RP Ca5Hf4O13 (relaxed to zero stress) was studied in HSE06 on r2SCAN+rVV10 geometries (remark: not checked against measurements), where its energy relative to 4 perovskite CaHfO3 + 1 rock-salt CaO equals 192.1 meV per formula unit.